DFT results

near-interface oxygen vacancy in a-HfO2/a-In3GaZn2O8 (5.0 Å into the amorphous In3GaZn2O8 from interface 1, at a site bonded to 3 Ga + 1 Zn) was studied in HISS (remark: one site in one model; shallow levels aren't counted; the defect moves or rebonds away from this site; a lower structure may be missing), where its stable charge state across the a-In3GaZn2O8 band gap equals 2 e.

Within TASK, an O vacancy with added H near the interface of amorphous Al2O3 on amorphous In3GaZn2O8 (0.4 Å into the amorphous Al2O3 from interface 1) (remark: one site in one model; shallow levels aren't counted; the passivant doesn't stay bonded at the defect; includes a wider rearrangement of the stack; its depth differs with its charge) is found to have a stable charge state across the a-In3GaZn2O8 band gap of 3 e.